DFT results

Calculations on GaAs (biaxially strained by -1.5% in the (111) plane) with DFT (PBE) (remark: doubtful: the gap is so narrow that the bands may be inverted) yield a CBM effective mass of 0.02 mₑ. When unstrained GaAs (F-43m) is measured, the electron mass is 0.066 m_e (band edge).